First-principles data

diffusion of the Ni self-interstitial along the coincidence interface of Pnma NiSi(010) with Ta-terminated WC-type TaN(0001), matched at 5:19 surface cells, rotated by 7.4°, TaN strained by 3.5% and -3% by RPBE (remark: the same calculation in r2SCAN missed its lab check; an idealized interface; the defect's lowest form includes an antisite, and might come apart; a path might leave an antisite behind) -> migration barrier (along [100]) 1.70 eV, migration barrier (along [00-1]) 1.70 eV, migration barrier in the easiest direction minus the bulk's -0.17 eV, migration barrier in the easiest direction minus the bulk's, plus the segregation energy -1.39 eV
bare TiN film surface, (100) orientation, reaction GaMe3 → GaMe2* + Me* (dissociative adsorption), 1.16 nm² cell by r2SCAN+rVV10 (remark: its electronic state is in doubt) -> zero-point correction to the adsorption energy before reaction 0.02 eV, zero-point correction to the reaction energy (from the separated reactants to the product) -0.03 eV
β-Si$_{3}$N$_{4}$(0001) (OH: 6.0 nm⁻², NH: 6.0 nm⁻²), etch step (*N)SiF3 + HCl(g) → *NH + SiClF3(g) (HCl breaking the last Si-N back bond; once the site has reacted with 2 HF), 1.50 nm² cell by rev-vdW-DF2//r2SCAN+rVV10 (remark: not checked against measurements; a proton is already shared or passed in the adsorbed state; other bonds change too; the reference surface relaxed to a lower form; the surface is metastable, as it has a lower form) -> adsorption energy before reaction (negative if bound) -0.81 eV
indium zinc oxide (amorphous, 1 In per 1 Zn), O atom (neighbours Zn at 1.96 Å (which has 4 O), In at 2.09 Å (4 O), In at 2.14 Å (6 O), Zn at 2.22 Å (5 O)), defect-free, quenched sample 5, 1 eV broadening, energy scale calibrated to ZnO's measured peak by LAK with a full core hole on r2SCAN geometries (remark: such values missed their lab check; a learned potential made the glass) -> onset of the O K-edge absorption (where the cross-section reaches 0.25 Mb) 531.34 eV, centroid of the O K-edge absorption (over 528 to 548 eV) 538.32 eV, peak energy of the O K-edge absorption (1st of 2 peaks) 536.3 eV, peak energy of the O K-edge absorption (2nd of 2 peaks) 546.1 eV
a free-standing (100) film of 8 cation layers cut from tetragonal (P42/nmc) Hf0.5Zr0.5O2, indexed on a 3.6 × 3.6 × 5.2 Å cell, Hf and Zr in alternate planes, with 1 × (O added as a peroxide) on each face per 37 Å² cell by one-shot HSE06 on r2SCAN+rVV10 orbitals and geometries (remark: not checked against measurements; it may have no barrier to the lower form; only metastable) -> surface energy (mean of both faces, relative to the crystal and free O2 at 0 K) 1.64 J/m2, energy relative to the bulk monoclinic (P21/c) phase and free O2 at 0 K 600.2 meV per cation
a-In–Ga–Zn–O with cation ratio In:Ga:Zn = 3:1:2, O atom (neighbours Ga at 1.89 Å (which has 4 O), Zn at 2.06 Å (6 O), Ga at 2.12 Å (5 O), In at 2.14 Å (5 O)), defect-free, quenched sample 6, 1 eV broadening, energy scale calibrated to ZnO's measured peak by LAK with a full core hole on r2SCAN geometries (remark: such values missed their lab check; a learned potential made the glass) -> onset of the O K-edge absorption (where the cross-section reaches 0.25 Mb) 532.25 eV, centroid of the O K-edge absorption (over 528 to 548 eV) 538.77 eV, peak energy of the O K-edge absorption (1st of 3 peaks) 535.3 eV, peak energy of the O K-edge absorption (2nd of 3 peaks) 537.8 eV, peak energy of the O K-edge absorption (3rd of 3 peaks) 546.1 eV
cubic Y$_{2}$O$_{3}$ (space group Ia$\bar{3}$, #206), Hf$_{Y}$-Hf$_{Y}$ pair, charge -1, spin 1/2, on the Y site with 6 O at a mean 2.28 Å and the Y site with 6 O at a mean 2.28 Å, about C1 symmetry, nucleus: Y with 6 O at 2.22 to 2.40 Å, 3.8 Å from the atom with the most spin by r2SCAN on HSE06 geometries -> net spin on the atom (in its Voronoi cell) 0.143 electrons
amorphous In-Ga oxide (In:Ga = 2:1), O atom (bonded to 3 In at 2.06 to 2.20 Å), defect-free, quenched sample 4 by r2SCAN with semicore states (remark: such values missed their lab check; a learned potential made the glass) -> quadrupole coupling C_Q of ¹⁷O 4.51 MHz
AlN, B$_{Al}$-Ge$_{Al}$ pair, charge 0, spin 1/2, about C1 symmetry, nucleus: Ge with 4 N at 1.95 to 2.08 Å, part of the defect and with the most spin by HSE06 hybrid DFT (remark: this charge is never the stable one; the isotropic part lacks core polarization) -> isotropic ⁷³Ge hyperfine coupling a -574 MHz, axial ⁷³Ge hyperfine coupling b (A∥ = a + 2b) -8.75 MHz
a-In–Ga–Zn–O with cation ratio In:Ga:Zn = 5:1:3, O atom (bonded to 1 In and 3 Zn; to 1 In and 2 Zn without the defect; 2.19 Å from the defect) at an O vacancy (charge +2; the missing O was bonded to 2 In and 2 Zn; nearest metals In at 2.1 Å, Zn at 2.4 Å, In at 2.6 Å, Zn at 2.8 Å and Zn at 2.8 Å) by r2SCAN meta-GGA (remark: such values missed their lab check; a learned potential made the glass; includes a lasting rearrangement of the glass) -> quadrupole coupling C_Q of ¹⁷O -0.84 MHz, field-gradient asymmetry η 0.19
zinc blende AlN with Ca on 2.08% of the cation sites and O on 2.08% of the anion sites, stress-free, one quasi-random Al47CaN47O cell by r2SCAN meta-GGA (remark: not checked against measurements) -> energy relative to the wurtzite phase 54.0 meV per formula unit
gas-phase dissociative electron attachment e⁻ + Ge(vinyl)3 → Ge(vinyl)2⁻ + C2H3 by CCSD(T)//ωB97X-D3(BJ) (remark: not checked against measurements) -> thermochemical threshold energy at 0 K 1.36 eV
Mo(110), with half a layer of O in threefold hollows (2×1), N atom (in C9H24N3Zr; bonded to 2 C and Zr, and to 2 Mo of the surface) of reacted Zr(NEtMe)4 (split into C9H24N3Zr (on Mo and O) and C3H8N (on Mo)), coverage 0.55 per nm² by RPBE ΔSCF on r2SCAN+rVV10 geometries (remark: its lab check passed, but had no case like this; other products may be lower) -> core-level N 1s binding energy (from the Fermi level, calibrated to one measured line) 398.56 eV
orthorhombic HfSi$_{2}$ (space group Cmcm, #63), freestanding (110) thin film (t = 0.83 nm), 14 atomic layers, both faces Si-terminated and cut 0.38 Å above the next Si layer by PBEsol on rescaled r2SCAN geometries -> density of states at the Fermi level 0.350 states/(eV atom)
titanium diffusion along the Σ5 (210)[001] symmetric tilt grain boundary in fcc copper by RPBE (remark: the same calculation in r2SCAN missed its lab check) -> activation energy including any defect formation (along [001]) 0.85 eV, activation energy including any defect formation (along [1-20]) 1.32 eV
amorphous In-Ga oxide (In:Ga = 3:1), 18 Ga atoms, defect-free, quenched sample 5 by LAK on r2SCAN geometries (remark: such values missed their lab check; a learned potential made the glass) -> mean size of the quadrupole coupling C_Q of ⁷¹Ga (over all) 14.6 MHz, mean size of the quadrupole coupling C_Q of ⁷¹Ga (over the 9 bonded to 4 O) 16.5 MHz, mean size of the quadrupole coupling C_Q of ⁷¹Ga (over the 7 bonded to 5 O) 12.9 MHz
gaseous TaF2Cl2, name: dichlorodifluorotantalum by binary-encounter-Bethe (BEB) theory on G0W0 levels//ωB97X-D3(BJ) (remark: not checked against measurements) -> electron-impact ionization rate coefficient (Maxwellian electrons, kT = 2 eV) 2.8e-16 m³/s, electron-impact ionization rate coefficient (Maxwellian electrons, kT = 3 eV) 2.2e-15 m³/s, electron-impact ionization rate coefficient (Maxwellian electrons, kT = 5 eV) 1.5e-14 m³/s, electron-impact ionization rate coefficient (Maxwellian electrons, kT = 10 eV) 8.4e-14 m³/s
clean anatase TiO$_{2}$(101), reaction N2H4 → NHNH2* + H* (dissociative adsorption), 1.16 nm² cell by transition-state theory on RPBE//r2SCAN+rVV10 (remark: r2SCAN+rVV10 missed its lab check on barriers; a higher saddle may lie on the way) -> log10 of the rate of crossing the barrier in s⁻¹ (from the gas at 1 Torr, per free site, 300 °C) -3.6, log10 of the rate of crossing the barrier in s⁻¹ (from the gas at 1 Torr, per free site, 400 °C) -2.9, log10 of the rate constant of crossing the barrier in s⁻¹ (from the adsorbed state, 100 °C) -2.2, log10 of the rate constant of crossing the barrier in s⁻¹ (from the adsorbed state, 200 °C) 0.8, log10 of the rate constant of crossing the barrier in s⁻¹ (from the adsorbed state, 300 °C) 2.8, log10 of the rate constant of crossing the barrier in s⁻¹ (from the adsorbed state, 400 °C) 4.1
gaseous BClI2 by ωB97X-D3(BJ) -> dipole moment 0.09 D
the reaction Ni(EtCp)2* → Ni(EtCp)* + (EtCp)* on Al/Ni-terminated NiAl(110) precovered with 12.2 Al per nm², 1.64 nm² cell by harmonic transition-state theory on rev-vdW-DF2 (remark: this method missed its lab check on clean surfaces' barriers; DFT didn't follow the whole path; may be too fast, as any rise to the separated fragments isn't counted) -> log10 of the forward rate constant in s⁻¹ (200 °C) 4.5, log10 of the forward rate constant in s⁻¹ (300 °C) 6.0, log10 of the forward rate constant in s⁻¹ (400 °C) 7.1, log10 of the reaction probability per collision from the gas (300 °C) -0.4
bare α-Al2O3(1-102), Hf atom (bonded to 4 Cl, and to 2 O of the surface) of intact adsorbed HfCl4, coverage 0.82 per nm² by PBEsol ΔSCF on r2SCAN+rVV10 geometries (remark: its lab check passed, but had no case like this; its calibration, in a metal, may not carry over; less sure for a transition metal in a compound) -> core-level Hf 4f7/2 binding energy (from the vacuum level of the adsorbate-free surface, calibrated to one measured line) 21.97 eV
gaseous HfCp(NMe2)3, name: (cyclopentadienyl)tris(dimethylamido)hafnium by G0W0@ωB97X-D3(BJ)//ωB97X-D3(BJ) (remark: not checked against measurements) -> binding energy of occupied level 13 (counted from the highest, with levels of like energy grouped) 15.3 eV, binding energy of occupied level 14 (counted from the highest, with levels of like energy grouped) 15.6 eV, binding energy of occupied level 15 (counted from the highest, with levels of like energy grouped) 17.5 eV, binding energy of occupied level 16 (counted from the highest, with levels of like energy grouped) 18.0 eV, binding energy of occupied level 17 (counted from the highest, with levels of like energy grouped) 19.5 eV, binding energy of occupied level 18 (counted from the highest, with levels of like energy grouped) 22.4 eV
C substituting for Si at the coincidence interface of B20 CoSi(001) with bcc Ta(110), one solute atom per 1.15 nm², matched at 6:15 surface cells, rotated by 1°, Ta strained by 2.7% and -3.2% by DFT (PBEsol) (remark: the same calculation in r2SCAN missed its lab check; an idealized interface, with no sites tried inside the Ta; a lower structure may exist; a lower, rearranged form isn't counted; the interface was relaxed in a higher electronic state; the conductor would break within itself first) -> Rice-Wang change in the work of separation per solute atom (negative if embrittling) (solute on the Ta fracture surface) 0.20 eV
SiO$_{2}$(101) (α-cristobalite, 4.9 single silanols/nm²), band of the bend of OH bonded to Zr (2 modes per cell) at the reacting site before the step Zr-O-H* + Hf(NMe2)4 → Zr-O-Hf(NMe2)3* + HNMe2 (earlier: ZrCl4 binds at O-H and loses Cl as HCl, then H2O replaces the grafted group's Cl with OH, releasing HCl (three times)), 1.6 nm² cell by DFT (PBEsol) (remark: not checked against measurements; less sure, as it couples to atoms that were held; rough, from few k-points) -> infrared intensity (per cell, summed over both in-plane directions) 360 km/mol